tetragonal YSF(100) surface, 20.5 Å thick film by HSE -> electron affinity 3.72 eV
Al2SiSe(110) surface in I-42d, 4.0 Å thick film by r²SCAN -> electron affinity 3.81 eV
Na4SnSe4(001) surface in P-42_1c, 10.9 Å thick film by HSEsol -> electron affinity 3.75 eV
Rh2O3(II), (100)-oriented surface, 10.8 Å thick film by r²SCAN+SOC -> electron affinity 3.94 eV